Ge3CSi12 (I-4m2) by GFN1-xTB (tight binding) => mean density of states in a window of roughly ±0.4 eV centred on EF 0.188 states/eV per atom, ΔH_mix relative to GeSi₃ (P4̄m2) and CSi₃ (P4̄m2) 37.73 meV/atom
LiBC₅ (Amm2), (010) slab, 11.5-Å-thick slab by PBE => EA 4.9 eV
ordered In₀.₅Ga₀.₅P₀.₅Sb₀.₅ (R3m) by PBE => volume 28 Å³/atom
WMo₂S₆ (Cm), isolated sheet, 2-layer slab by PBE+D3(BJ) => directional harmonic mean hole mass ⟨1/mh*⟩⁻¹ 1.057 m_e
ZB GaAs, neutral point defect Hᵢ, 32 atoms per supercell by r2SCAN+D3(BJ) => total magnetic moment per cell 0.926 μ_B, largest local spin magnetic moment μ_spin 0.156 μ_B
In₃Sn (I4/mmm) by PET-OMAD-S (machine-learned potential) (remark: doubtful: the cell and its end members may not have kept one structure) => enthalpy of mixing ΔH_mix with respect to pure I4/mmm indium and I4/mmm tin 4.415 meV/atom
VMnO₃ (R32) by LDA => magnetization M 1.1 μ_B/atom
cubic Laves phase Au₂Bi, neutral point defect V(Bi), 24-atom supercell, Au-rich conditions by MS2 (remark: doubtful: it includes the strain energy of another functional's geometry) => defect formation energy 1.3 eV
bcc Fe (Im3̄m), (110) slab, 8.0-Å-thick slab by PW91 => mean density of states in a window of roughly ±0.2 eV centred on EF 1.232 states/eV per atom, spin polarisation in the vicinity of the Fermi level 13.19 %, largest local spin magnetic moment μ_spin 2.466 μ_B
thortveitite-type Y₂Si₂O₇, point defect Ga(Si), 12.5% Ga doping by PBE => total magnetic moment per cell 0.999 μ_B, largest local spin magnetic moment μ_spin 0.258 μ_B
Mo6GaAs (Pm-3) by PBE => mean density of states in a window of roughly ±0.4 eV centred on EF 0.521 states/eV per atom
α-SnO, isolated sheet, 3-layer slab by LDA => cleaving energy 0.5 J m⁻²
brucite MgH₂O₂, isolated sheet, 1-layer by PBE+D3 => cleaving energy 0.9 J m⁻²
NaAg₂ (Fd3̄m), point defect W(Na), 1/8 substitution by PBE => energy of substitution 5.5 eV
ScAlO₃ (R3c), (112̄0) slab, 7.6-Å-thick slab by LDA => EA 3.3 eV
In₂GaSb₂Bi (Imm2), (010) slab, 6.9-Å-thick slab by PET-MAD-S 1.6 (machine-learned potential) => E_surf 0.5 J m⁻²
AlB2P3 (P3m1) by mBJ => calculated widest gap in the density of states around EF 0.924 eV, calculated gap between the highest occupied and lowest unoccupied levels 0.924 eV
Fe₂AsI (P4mm) by rev-vdW-DF2 => compression modulus 44 GPa
ZrGeSb (P4/nmm), (100) surface, 9.5 Å film by PBE (remark: doubtful: it includes the strain energy of another functional's geometry) => E_surf 1.3 J m⁻²
Heusler Ni₂MnSn, (110) slab, 8.6-Å-thick slab by WC => work function Φ 4.3 eV
Pb5S4Te (R-3m) by optB86b-vdW (remark: doubtful) => directional harmonic mean hole mass ⟨1/mh*⟩⁻¹ 0.146 m_e
ordered Mg₀.₂₅Zn₀.₇₅S (P3m1) by PBE => length of lattice vector a 3.892 Å, cell length c 12.75 Å
W₃S₄Se₂ (Cm), isolated sheet, 3-layer slab by PBE+D3(BJ) => cleaving energy 0.6 J m⁻²
LuInO₃ (R3̄), (101̄1) slab, 9.2-Å-thick slab by HSE06@PBE => calculated direct gap Eg,dir 3.400 eV